Calculated properties

crystal, symmetry, system, method, ionization energy [eV]
Be₂HgTe₄Zn, P3m1, "(112̄0) surface plane, 8.3 Å film", r²SCAN, 5.46